Formula	Symmetry	Method	Formation energy [eV/atom]
Ag4InGa	C2/m	DFT (r2SCAN)	0.0
AcCo4O8	C2/m, #12	r2SCAN+U	-1.6
Ba2Au3In4Bi	P-4m2, #115	DFT (r2SCAN)	-0.6
Mg3ZrZn4	P4/mmm, #123	DFT (r2SCAN)	-0.2
Pd5Te	Cmmm, #65	DFT (r2SCAN)	-0.2
Ca4CeNp3N8	R-3m, #166	DFT (r2SCAN)	-1.5
Mg4In2Ga	Cmcm, #63	DFT (r2SCAN)	-0.1
Ba2NiPt6P	R-3m, #166	DFT (r2SCAN)	-0.7
Zr5Co2Ga	I4/mcm, #140	DFT (r2SCAN)	-0.3
LiVO(PO4)·2H2O	Cmce	r2SCAN+U	-1.9
Ir3Te4Se2	C2/m, #12	DFT (r2SCAN)	-0.4
V3Pd7	C2/m, #12	DFT (r2SCAN)	-0.3